DFT results

## Si–O bond cleavage in Si(OH)3-OZr(OH)3 (zirconium silicate cluster model) by OH⁻ in aqueous solution, with 3 extra explicit water molecules and 1 M etchant, via an associative route
ωB97M-V/SMD//B3LYP-D4 results
remark: this method missed its lab check; includes the metal's uptake of water; the metal may hold too few waters; forms with a further bridge, which can be much lower, were left out
G(reactant complex) − G(separated reactants) at 25 °C: -75.1 kJ mol⁻¹
ΔG of TS1 for Si-O bond formation at 25 °C with respect to the separate reactants: 1.4 kJ mol⁻¹
free-energy difference at 25 °C (first intermediate, an adduct, minus separated reactants): -4.0 kJ mol⁻¹
ΔG(IM2) relative to isolated reactants (adduct, T = 25 °C): -32.3 kJ mol⁻¹
Gibbs energy ΔG of the Si–O bond-breaking transition state TS3 at 25 °C referenced to infinitely separated reactants: -17.4 kJ mol⁻¹
G(product complex) − G(separated reactants) at 25 °C: -53.7 kJ mol⁻¹

## hydroxylated (0001) surface of α-Al2O3 with a bridging OH density of 15.3 nm⁻², C atom (in a molecule with no bond to the surface; bonded to 2 C and N) of intact adsorbed aniline, adsorbate coverage of 0.73 per nm²
HSE06 ΔSCF on r2SCAN+rVV10 geometries results
C 1s core ionization energy (relative to the vacuum level of the surface with no adsorbate, calibrated using one experimental peak): 290.80 eV

## ligand-exchange equilibrium [Cu(H2O)6]²⁺ + NH3 ⇌ [Cu(NH3)(H2O)4]²⁺ + 2 H2O in water
r2SCAN-D4/SMD//B3LYP-D4 with 12 explicit outer waters results
remark: the same calculation in ωB97M-V/SMD missed its lab check; the method's mean absolute error on like measurements is 1.9 log units
binding constant expressed as log10 K at 25 °C: 7.3

## indium zinc oxide (amorphous, 1 In per 1 Zn), O atom (neighbours Zn at 1.92 Å (which has 4 O), In at 2.20 Å (6 O), In at 2.24 Å (6 O), In at 2.24 Å (6 O); 2.43 Å from the defect) at interstitial H (charge 0; as H on metal; nearest metals Zn at 1.8 Å, Zn at 1.8 Å, In at 3.6 Å, In at 3.6 Å and Zn at 3.6 Å)
LAK on r2SCAN geometries results
remark: a learned potential made the glass; this form is never the stable one in HSE06
contact hyperfine parameter for O-17: -47.5 MHz
¹⁷O hyperfine coupling Axx (smallest-magnitude principal value): -30.4 MHz
¹⁷O hyperfine principal value (intermediate in magnitude): -30.5 MHz
largest-magnitude principal value of the ¹⁷O hyperfine tensor: -81.6 MHz

## loss of one H atom from adsorbed CH3CH2CHC to the surface, forming CH3CHCHC* and H*, on Si-terminated WSi2(112) in the tetragonal phase
harmonic transition-state theory on optB88-vdW//rev-vdW-DF2 results
remark: the same calculation in rev-vdW-DF2 missed its lab check on barriers
log10 of the rate constant of the forward reaction in s⁻¹ at 200 °C: 9.2
log10 of the rate constant of the forward reaction in s⁻¹ at 300 °C: 9.9
log10 of the rate constant of the forward reaction in s⁻¹ at 400 °C: 10.4
log10 of the reverse rate constant in s⁻¹ at 300 °C, per site at unit coverages: 3.8

## clean Ru(0001), C atom (bonded to 3 C, and to Ru of the surface) of intact adsorbed benzaldehyde, adsorbate coverage of 0.99 per nm²
r2SCAN+rVV10 results
length of the shortest carbon–carbon bond: 1.45 angstrom
largest bond length d(C–C): 1.46 angstrom
adsorbate–substrate bond distance d(C–Ru): 2.51 angstrom
perpendicular height above the outermost heavy atom of the adsorbate-free substrate: 2.1 angstrom

## a shorted capacitor of polar (Pca21) Hf0.5Zr0.5O2 (001) between W(110) electrodes, 8 cation planes thick, ordered alloy, bcc W strained to fit the film, abrupt single-domain model, polarization counted from cubic fluorite, with 1/2 N added for each outermost cation at its top interface, polarized toward the top interface
r2SCAN+rVV10 results
remark: not checked against measurements
electric field in the film perpendicular to the interfaces (positive in the polarisation direction): 1.3 MV/cm

## single Sb impurity on a lattice site in the uppermost plane of the stepped (211) surface of Rh
rev-vdW-DF2 results
z(Sb) − z(top atoms of clean surface): 0.23 angstrom
distance of Sb from the ideal lattice position: 0.25 angstrom
nearest-neighbor Sb–Rh distance: 2.73 angstrom
partial charge on Sb from Bader analysis: 0.41 e
greatest distance moved by a host atom: 0.07 angstrom

## a-InGaZnO4 at a low density of 5.24 g/cm³, O atom (bonded to 1 In, 1 Ga and 1 Zn; 2.85 Å from the defect) at interstitial H (charge -1; as H on metal; nearest metals In at 1.8 Å, In at 1.9 Å, Zn at 2.8 Å, Zn at 3.0 Å and Zn at 3.3 Å)
LAK on r2SCAN geometries results
remark: such values missed their lab check; a learned potential made the glass; usually not the lowest form at this charge; includes a lasting rearrangement of the glass
¹⁷O QCC (C_Q): 4.36 MHz

## unsupported 3-cation-layer HfO2 (101) slab cleaved from the tetragonal P42/nmc phase, Miller indices refer to a 3.6 × 3.6 × 5.2 Å cell, 4 O per 45 Å² cell on each surface replaced by 2 F each
one-shot HSE06 on r2SCAN+rVV10 orbitals and geometries results
remark: not checked against measurements; it may have no barrier to the lower form; only metastable; the k-mesh can miss a band edge
EA (bulk band edge, mean of both faces): 4.92 eV

## a-SiBCN (8 at.% H, Si28B24N54C8H10 supercell), one Ar atom, lowest-energy solute site in one amorphous cell, centred 3.04 Å from the nearest atom of the solute-free host, minimum solute–host separation r(Ar–H) = 3.03 Å
PBE0-D3(BJ) on r2SCAN+rVV10 geometries results
remark: not checked against measurements; the glass is a bond-switching model
binding energy of the dissolved species in the host (free gas as zero, negative if bound): -0.27 eV

## bilayer van der Waals heterostructure of SnSe2 on GaSe in the antiparallel AbbA CbA configuration, atomic planes listed from the bottom, A/B/C for anions, layers strained to share one in-plane unit cell
optB86b-vdW results
remark: not checked against measurements
dipole potential step (upper vacuum relative to lower vacuum): -85.0 mV
frequency of the shearing vibration between rigid layers: 15.6 cm⁻¹
LB mode frequency (rigid-layer approximation): 25.5 cm⁻¹

## amorphous In-Ga-Zn oxide (In:Ga:Zn = 1:2:1), O atom (bonded to 1 In, 1 Ga and 2 Zn; 3.42 Å from the defect) at an O vacancy holding one H (charge -1; as H on metal; the missing O was bonded to 1 In, 2 Ga and 1 Zn; nearest metals Ga at 1.8 Å, In at 2.0 Å, In at 2.2 Å, Zn at 2.5 Å and In at 3.2 Å)
DFT (r2SCAN) results
remark: not checked against measurements; a learned potential made the glass; the structure isn't a minimum in HSE06; metals trap two of the electrons, and in HSE06 such forms are almost never as stable as charge +1; without the cell's charged background, about 0.2 eV higher per unit of positive charge; with the core hole its sign may differ
initial-state contribution to the O 1s binding energy shift from the average over O atoms in the defect-free film: 0.59 eV
initial-state ΔBE(O 1s) vs. the same atom without the defect: 0.38 eV

## AlP (space group F-43m), twin lamella three spacings thick on (111), both faces together
DFT (r2SCAN) results
remark: not checked against measurements
fault energy per unit area: 18.7 mJ/m²
unrelaxed fault energy: 19.5 mJ/m²

## zirconium diboride (space group P6/mmm), W in solid solution, chemical-potential range limited by precipitation of the pure elements or by vacancies forming spontaneously, without other compounds as competing phases
DFT (r2SCAN) results
remark: not checked against measurements; may not be converged with the cell's size; this route is in doubt
equilibrium activation energy for diffusion by the interstitial mechanism, relative to its most stable site (Zr-rich limit): 12.02 eV
equilibrium activation energy for diffusion by the interstitial mechanism, relative to its most stable site (B-rich limit): 15.22 eV

## fcc cobalt, In(Co)
DFT-PBEsol results
on-site magnetic moment of the solute: -0.1 μ_B
change in total magnetic moment due to the defect: -3.4 μ_B